First-principles data

Calculations on ScIr2Co [C2/m, no. 12] with BEEF-vdW yield a volume of 14.6 Å³/atom. With SCAN+rVV10, we obtain for Pb substituting for Ge in TiIrGe [P-62c] (1 in 12) (remark: doubtful: the average over energy may be far from the value at the Fermi level itself, and can even change the other way) a density of states within about 0.4 eV of the Fermi level of 0.356 states/eV per atom. With DFT (PBEsol), we obtain for a germanium dopant on a gallium site (GeGa) in La6AuGa [C2/m, no. 12] (substitution level 1/4) a substitution energy of -0.45 eV. With HSE06 hybrid DFT, we obtain for a neutral tin-on-scandium antisite (SnSc) (14-fold site) in Sc4RuRh2Sn [R-3m, no. 166] (32-atom host supercell, chemical potentials taken from the elemental phases) (remark: doubtful: it includes the strain energy of another functional's geometry) a defect formation energy of 0.70 eV. With DFT (PBEsol), we obtain for Co2PtNi8 [C2/m] (remark: without LO-TO splitting) a top optical phonon of 278 cm-1. With WC, we obtain for a TiIr2Ga(100) slab [I4/mmm, no. 139] (8.1 Å thick) a work function of 4.56 eV. With DFT (PBEsol), we obtain for a bismuth dopant on a vanadium site (Bi_V) in MgVO3 [Cmcm, no. 63] (substitution level 1/8) a substitution energy of 4.04 eV. With r2SCAN meta-GGA, we obtain for a PtSnSe(100) slab [Pca2_1, no. 29] (6.3 Å thick) an electron affinity of 4.36 eV. Calculations on a tungsten dopant on a titanium site (WTi) in ordered Zr0.5Ti0.5Se2 [P2/m, no. 10] (substitution level 1/4) with GAM (remark: doubtful: it includes the strain energy of another functional's geometry) yield a substitution energy of 3.25 eV. Calculations on La3Y5O12 [Pm] with r2SCAN meta-GGA yield a volume of 13.9 Å³/atom. Calculations on a CsNiBr3(11-20) slab [P6_3/mmc, no. 194] (7.4 Å thick) with HISS yield a largest spin moment on one atom of 1.694 μB. Calculations on the neutral zirconium vacancy (VZr) in PbRu2ZrO6 [R3, no. 146] (supercell size: 40 atoms) with DFT-LDA yield a density of states within about 0.4 eV of the Fermi level of 0.702 states/eV per atom, a spin polarisation near the Fermi level of -6.39 %, a net spin moment of the cell of 3.763 μB and a largest spin moment on one atom of 0.747 μB. Calculations on a sheet of Ti3VTe8 [R-3m] (1 layer) with HSE12 yield a calculated band gap of 0.00 eV. With SevenNet-0 (machine-learned potential), we obtain for the neutral iron vacancy (VFe) (next to 4 Fe and 8 Pd) in Fe3Pd5 [Cmmm, no. 65] (Pd-rich limit, 32-atom supercell) a defect formation energy of 0.59 eV. Calculations on a neutral Ru-on-La antisite in LaYRu2Zn [Imm2] (30-atom cell) with HISS yield a density of states within about 0.4 eV of the Fermi level of 0.469 states/eV per atom. With DFT (PBEsol), we obtain for Al substituting for Mg in MgIn7 [Fm-3m] (1 in 4) a substitution energy of 0.79 eV. With PET-OMat-S (machine-learned potential), we obtain for Be2Si2NAs3 [C2, no. 5] a volume of 15.9 Å³/atom. With SevenNet-0 (machine-learned potential), we obtain for NbIr3 [R-3m, no. 166] a shear modulus (Hill average) of 61.07 GPa, a Young's modulus (Hill average) of 171.8 GPa, an elastic constant C11 of 385.1 GPa, an elastic constant C12 of 268.1 GPa, an elastic constant C44 of 62.82 GPa and a Poisson's ratio (Hill average) of 0.407. Calculations on a neutral niobium-on-titanium antisite (NbTi) (site 3 of 3) in NbTi3O8 [Pmm2, no. 25] (supercell size: 24 atoms) with r2SCAN meta-GGA yield a density of states within about 0.4 eV of the Fermi level of 0.511 states/eV per atom. With HSE06 hybrid DFT, we obtain for a silver dopant on a ruthenium site (AgRu) (site 11 of 11) in Ru11Rh3 [P3m1, no. 156] (Ag doping level: 3.03%) a density of states within about 0.4 eV of the Fermi level of 0.692 states/eV per atom. Calculations on a BaAl2Te4(100) slab [P4/nbm, no. 125] (16.9 Å thick) with r2SCAN meta-GGA yield a calculated band gap of 2.20 eV. With PBEsol+DMFT, we obtain for a manganese dopant on a titanium site (MnTi) (site 1 of 2) in ZrTi2N3 [P-3m1, no. 164] (Mn doping level: 8.33%) a largest lasting moment of a d shell in the paramagnet of 4.374 μB and a largest instantaneous moment of a d shell of 4.450 μB. Calculations on a (100) film of SrTiN2 (about 10 Å thick, with Hf for the outermost Ti) with DFT (PBEsol) yield an electron affinity of 1.99 eV. Calculations on PtCu3Al4 [Im-3m, no. 229] with r2SCAN meta-GGA yield a reflectance at 589 nm of 65.22 %, a refractive index at 589 nm of 3.341, an extinction coefficient at 589 nm of 4.424 and an extinction coefficient at 193 nm of 1.937.